First-principles data

According to r²SCAN, NiSr₆Na₂(111) surface in Fm3̄m (spin-paired calculation) has a work function Φ of 2.61 eV. According to r²SCAN, the (101) surface of NaCd11(CN2)12 in C2/m has a work function Φ of 5.35 eV. At the r²SCAN level, GaNi₂Sc(101̄3) surface in P6₃/mmc (spin-paired calculation) shows a work function Φ of 4.03 eV. According to r²SCAN, ZnZr₃O(010) surface in Cmcm has a work function Φ of 3.51 eV.